Calculated properties

Within r2SCAN, orthorhombic PtPd2Te2 (Ibam, #72) is found to have a CIELAB lightness of 77, a CIE a* of 2, a colour coordinate b* of 6 and a chroma C* of 6.
Within r2SCAN, tetragonal Zn3AgCu2 (P4/mmm, #123) is found to have a CIELAB lightness of 86, a CIE a* of 18, a colour coordinate b* of 22 and a chroma C* of 28.
Within r2SCAN+rVV10, rhombohedral V2CS2 (R-3m, #166) is found to have a CIELAB lightness of 74, a CIE a* of 0.00, a colour coordinate b* of 7 and a chroma C* of 7.
Within r2SCAN, orthorhombic Sn3Au8Sr3 (Pnnm, #58) is found to have a CIELAB lightness of 82, a CIE a* of 0.00, a colour coordinate b* of 5 and a chroma C* of 5.